transition-state theory with Eckart tunneling on ωB97M-V//ωB97X-D3(BJ) gives the gas-phase insertion SiH2(CH3)2 + SiH2 → CH3SiH(CH3)SiH3 (remark: this method missed its lab check on rates; in ωB97M-V at 300 °C it's limited by collisions, so only an upper bound; a lower saddle may exist; overstated, as the saddle lies below the reactants; may be far slower at low pressure) a log10 k at 100 °C (high-pressure limit, k in cm³ molecule⁻¹ s⁻¹) of -9.3, a log10 k at 200 °C (high-pressure limit, k in cm³ molecule⁻¹ s⁻¹) of -9.3, a log10 k at 300 °C (high-pressure limit, k in cm³ molecule⁻¹ s⁻¹) of -9.3 and a log10 k at 400 °C (high-pressure limit, k in cm³ molecule⁻¹ s⁻¹) of -9.5.
transition-state theory with Eckart tunneling on PW6B95-D3(BJ)//ωB97X-D3(BJ) gives the gas-phase reaction HfCpCl3 + Si(NH2)4 → Hf(NHSi(NH2)3)Cl3 + CpH (second reactant: a molecular model of an amino group; surface modeled: silicon nitride) (remark: not checked against measurements; the pair has a much lower bound form, so the molecule may stay on the site instead; another of the model's groups binds in the highest saddle, which may lie too low) a log10 k at 100 °C (high-pressure limit, k in cm³ molecule⁻¹ s⁻¹) of -23.7, a log10 k at 200 °C (high-pressure limit, k in cm³ molecule⁻¹ s⁻¹) of -22.2, a log10 k at 300 °C (high-pressure limit, k in cm³ molecule⁻¹ s⁻¹) of -21.2 and a log10 k at 400 °C (high-pressure limit, k in cm³ molecule⁻¹ s⁻¹) of -20.4.